First-principles data

Task: estimate the HSE06-D3(BJ)//r2SCAN+rVV10 with a CCSD(T) cluster correction result for the etch step (*CH2)SiF2(CH3) + H2O(g) → *CH3 + SiF2(CH3)(OH)(g) (H2O breaking the last Si-C back bond) on hydroxylated α-cristobalite SiO₂(101) (4.9 OH/nm², single silanols) (1.63 nm² surface cell) (remark: r2SCAN+rVV10 missed its lab check on barriers).
Answer: barrier height ΔE‡ above the adsorbed pre-reaction complex 2.53 eV, ΔE‡ measured from the separated reactants 1.83 eV and E(TS) − E(adsorbed products) 2.93 eV

Q: What does HSE06-D3(BJ)//r2SCAN+rVV10 give for the reaction Si2H6(g) + H* → Si2H5* + H2(g) (exchange with a surface group; the molecule's Si atom gives one of its own H atoms to the leaving group, and takes the surface's) at a surface Si atom on (2×1) phase of H-covered Si(001) (2.36 nm² surface cell) (remark: not checked against measurements)?
A: The ΔE‡ (from the adsorbed state) is 2.25 eV, the apparent barrier referenced to separated reactants is 1.72 eV, the reverse activation barrier measured from the adsorbed final state is 2.28 eV and the energetic span δE, max(E_j − E_i) with state j after state i, desorption included is 2.25 eV.

Q: What does r2SCAN+rVV10 give for the etch step (*N)2(*NH)Si(OH) + HF(g) → (*N)2(*NH)SiF + H2O(g) (HF replacing OH, with a neighbouring group of the surface as the proton's relay) on (0001) face of beta-Si₃N₄ carrying 6.0 OH and 6.0 NH groups per square nanometer (1.50 nm² surface cell) (remark: this method missed its lab check on barriers; a higher saddle may lie on the way; the saddle covers only a later part of the step; the surface is metastable, as it has a lower form)?
A: The barrier height ΔE‡ above the adsorbed pre-reaction complex is 1.80 eV and the ΔE‡ measured from the separated reactants is 1.21 eV.

Q: What does RPBE//r2SCAN+rVV10 give for the etch step CH3Cl(g) → CH3 (on 1 O) + Cl (on 1 Mg) (CH3Cl breaking its C-Cl bond) on bare MgO(100) (1.41 nm² cell) (remark: not checked against measurements)?
A: The barrier height ΔE‡ above the adsorbed pre-reaction complex is 1.67 eV, the ΔE‡ measured from the separated reactants is 1.79 eV, the E_a (reverse) is 1.46 eV and the overall energy barrier (largest rise from any state to a later one) is 1.79 eV.

Q: What does r2SCAN on r2SCAN+rVV10 geometries give for the reaction Al-O + H2O → Al-OH + H-O of one molecule with one Al-O bond in Zr₂Al₂O₇ glass (one representative site: d(Al–O) = 1.82 Å, attacked Al neighbors 5 O, leaving O neighbors 1 Al + 2 Zr, ∠Al–O–X = 108°, 136° from this bond) (remark: barely checked against measurements; a learned potential made the glass; other bonds change too; probably about 0.2 eV too low, to judge by coupled cluster on molecules; the search is unsure in glasses with a metal; includes the molecule's move from another atom, where it may react more easily; next to no barrier is left with zero-point energy; the attacked bond doesn't fully break; a higher saddle may lie on the way)?
A: The E_a (from the molecule's lowest state next to the bond) is 0.10 eV.

Q: What does rev-vdW-DF2 on r2SCAN+rVV10 geometries give for the reaction Al-O + NH3 → Al-NH2 + H-O of one molecule with one Al-O bond in Al₂O₃ glass (at the bond site of the lowest-energy saddle point identified) (remark: barely checked against measurements; a learned potential made the glass; probably about 0.2 eV too low, to judge by coupled cluster on molecules; the search is unsure in glasses with a metal; the molecule may have easier ways to react)?
A: The E_a (from the molecule's lowest state next to the bond) is 0.75 eV.

Q: What does HSE06-D3(BJ)//r2SCAN+rVV10 with a CCSD(T) cluster correction give for the reaction H(g) + Cl* → HCl(g) (abstraction by a radical) at a surface Ge atom on (2×1) phase of Cl-covered Ge(001) (2.56 nm² surface cell) (remark: r2SCAN+rVV10 missed its lab check on barriers)?
A: The ΔE‡ (from the adsorbed state) is 0.22 eV, the apparent barrier referenced to separated reactants is 0.21 eV, the reverse activation barrier measured from the adsorbed final state is 1.37 eV and the energetic span δE, max(E_j − E_i) with state j after state i, desorption included is 0.23 eV.

Task: estimate the rev-vdW-DF2//r2SCAN+rVV10 result for the reaction EtOH → OEt* + H* (by O-H scission; EtOH = ethanol) on hydroxylated monoclinic ZrO₂(1̄11) with 4.5 bridging OH nm⁻² (1.33 nm² supercell) (remark: r2SCAN+rVV10 missed its lab check on barriers; a lower path may exist; includes a rearrangement of the surface).
Answer: barrier height measured from the adsorbed state 0.50 eV

Q: What does RPBE//r2SCAN+rVV10 give for the etch step *RuO2 + *Cl → RuO2Cl(g) (the Ru is an adatom, and takes Cl from the terrace) on Ru(0001) with 1.0 Cl per nm² on its terrace (1.01 nm² cell) (remark: not checked against measurements; a structure isn't fully relaxed; its electronic state is in doubt)?
A: The barrier height measured from the initial state of the reaction path is 1.04 eV and the reverse reaction barrier with the products still adsorbed is 0.19 eV.

Task: estimate the r2SCAN+rVV10 result for the reaction MoOCl4 → MoOCl4* (between the inhibitors) at a full inhibitor layer of butanal (bound by butanal → C4H7O* + ½ H2; 5.9 per nm²), less one molecule per cell, on clean molybdenum (110) surface (1.54 nm² supercell) (remark: not checked against measurements; the adsorbed precursor is ionized, so this holds only at about one per cell; the top may be a constrained point on the way into the layer).
Answer: barrier height measured from the adsorbed state 0.66 eV

Task: estimate the RPBE//r2SCAN+rVV10 result for the reaction Ge2H5* → GeH2* + GeH3* (decomposition of an adsorbed fragment; the group's GeH3 moves to a surface Ge atom that is three or more bonds from its site, and its Ge atom bonds to a surface Ge atom that is bonded to its site) at the two atoms of one dimer (Ge-Ge2H5 and Ge-H) on Ge monolayer on Si(001)-(2×1), bare except at the reaction site (2.36 nm² surface cell) (remark: r2SCAN+rVV10 missed its lab check on barriers; a lower path may exist; other bonds change too).
Answer: activation energy E_a 2.14 eV and reverse barrier height with respect to an intermediate 2.55 eV

Task: estimate the RPBE//r2SCAN+rVV10 result for the reaction H(g) + Cl* → HCl(g) (abstraction by a radical) at a surface Si atom on Cl-terminated Si₀.₇₅Ge₀.₂₅(001)-(2×1), pseudomorphically strained to Si (−1.0%) (2.36 nm² surface cell) (remark: r2SCAN+rVV10 missed its lab check on barriers; one random arrangement of the alloy).
Answer: ΔE‡ (from the adsorbed state) 0.17 eV, apparent barrier referenced to separated reactants 0.26 eV, reverse activation barrier measured from the adsorbed final state 0.97 eV and energetic span δE, max(E_j − E_i) with state j after state i, desorption included 0.26 eV

Task: estimate the RPBE//r2SCAN+rVV10 result for the reaction AsH3(g) → AsH2* + H* (dissociative adsorption) at the two atoms of one dimer (bare As and bare As) on clean GaAs(001)-(2×4)β2 (for a top dimer in a 2.55 nm² periodic cell) (remark: r2SCAN+rVV10 missed its lab check on barriers; a higher saddle may lie on the way; the adsorbed state is at another site).
Answer: ΔE‡ (from the adsorbed state) 1.93 eV

Task: estimate the rev-vdW-DF2//r2SCAN+rVV10 result for the reaction SiMe3(NEt2) → SiMe3* + NEt2* (SiMe3(NEt2) = (diethylamino)trimethylsilane) on bare TiN(100) (1.16 nm² cell) (remark: r2SCAN+rVV10 missed its lab check on barriers).
Answer: barrier height measured from the adsorbed state 1.42 eV and transition-state energy referenced to the reactants at infinite separation 0.63 eV

Q: What does r2SCAN+rVV10 give for the reaction P (second layer) + Si (top layer) → P (top layer) + Si (second layer) (direct exchange between the top two layers; the two bonded atoms swap places directly, with no adatom or vacancy to help) on clean Si(001)-(2×1) surface (2.36 nm² surface cell) (remark: not checked against measurements; a bare dimer is flat rather than buckled in some state; its electronic state is in doubt)?
A: The activation energy E_a is 1.43 eV.

Q: What does r2SCAN+rVV10 give for the reaction HfCp(NMe2)3 → Hf(C5H5)(NMe2)2* + NMe2* (HfCp(NMe2)3 = (cyclopentadienyl)tris(dimethylamido)hafnium) on a-Ta₂O₅ with a surface OH coverage of 4.7 per nm² (1.27 nm² supercell) (remark: this method missed its lab check on barriers; one patch of a glass that a learned potential made; the slab has a lower form)?
A: The barrier height measured from the adsorbed state is 0.34 eV and the transition-state energy referenced to the reactants at infinite separation is -1.70 eV.

Task: estimate the HSE06-D3(BJ)//r2SCAN+rVV10 result for the reaction Si2H6(g) → SiH3* + SiH3* (dissociative adsorption) at the two atoms of one dimer (bare Si and bare Si) on otherwise H-covered Si(001)-2×1, with one Sn atom in the nearest like top site that isn't bonded to the site (2.36 nm² cell) (remark: r2SCAN+rVV10 missed its lab check on barriers).
Answer: ΔE‡ (from the adsorbed state) 0.59 eV, apparent barrier referenced to separated reactants -0.07 eV, energy barrier of the reverse step 2.82 eV and overall energy barrier (largest rise from any state to a later one) 0.59 eV

Q: What does ωB97M-V//r2SCAN+rVV10 give for the reaction C5H13O3Si* + H2O → C5H14O3Si + OH* at a full inhibitor layer of trimethoxy(propyl)silane (bound by Si(nPr)(OMe)3 + H* → SiC5H13O2* + CH4O; 2.0 per nm²) on a-TiO₂ with a surface OH coverage of 4.1 per nm² (1.46 nm² supercell) (remark: r2SCAN+rVV10 missed its lab check on layers' densities and losses; one patch of a glass that a learned potential made; the reference surface relaxed to a lower form)?
A: The barrier height measured from the adsorbed state is 1.41 eV, the transition-state energy referenced to the reactants at infinite separation is 0.52 eV, the energy of the adsorbed products relative to the separated reactants is 0.16 eV, the reaction energy from the separated reactants to the separated products is 1.54 eV and the desorption energy of the gaseous by-product is 1.37 eV.

Q: What does rev-vdW-DF2//r2SCAN+rVV10 give for the ligand transfer F* + SiHCl(CH3)2 → Cl* + SiHF(CH3)2, which hands Cl to a top Ga atom (originally bonded to 5 F) on GaF₃(011̄2) surface at its five-coordinated site (2.01 nm² surface cell) (remark: r2SCAN+rVV10 missed its lab check on barriers)?
A: The barrier height measured from the adsorbed state is 0.47 eV, the energy of the TS referenced to the separated reactants is -0.49 eV and the reverse reaction barrier with the products still adsorbed is 0.64 eV.

Task: estimate the HSE06-D3(BJ)//r2SCAN+rVV10 result for the reaction O-H* + MoCl5 → O-MoCl4* + HCl at a full inhibitor layer of 3-hexyne (bound by hexyne + H* → C6H11*; 2.5 per nm²) on a-HfO₂ with a surface OH coverage of 6.7 per nm² (1.19 nm² supercell) (remark: not checked against measurements; an unconfirmed saddle; one patch of a glass that a learned potential made; the adsorbed precursor is ionized, so this holds only at about one per cell).
Answer: barrier height measured from the adsorbed state 1.02 eV

Q: What does r2SCAN+rVV10 give for the reaction N-H* + MoO2Cl2 → N-MoOCl2(OH)* on AlN(0001) with 3/4 ML NH₂ and 1/4 ML NH₃ on the top-layer Al atoms (1.00 nm² supercell) (remark: this method missed its lab check on barriers; a higher saddle may lie on the way; includes a surface proton's move; other bonds change too; the polar slab has an unscreened field)?
A: The barrier height measured from the adsorbed state is 0.42 eV.

Q: What does rev-vdW-DF2//r2SCAN+rVV10 give for the reaction Si(OH)(OtBu)3 → Si(OtBu)3* + OH* (Si(OH)(OtBu)3 = tris(tert-butoxy)(hydroxy)silane) on clean tungsten (110) surface (1.13 nm² supercell) (remark: r2SCAN+rVV10 missed its lab check on barriers; crowded by its periodic images; the adsorbed molecule has a nearly broken bond; the saddle may be that of another motion)?
A: The barrier height measured from the adsorbed state is 0.06 eV.